First-principles data

At the r2SCAN level, ZnCd2TeO6 in P2_1/c, #14 shows an atomic volume of 11.6 Å³ per atom.
At the r²SCAN+rVV10 level, La2Pt2H in Amm2 shows an atomic volume of 20.4 Å³ per atom.
At the r²SCAN+rVV10 level, MgH2F4 in Fdd2 shows an atomic volume of 9.4 Å³ per atom.
According to r2SCAN, HfEuN2 in R-3m, #166 has an atomic volume of 13.6 Å³ per atom.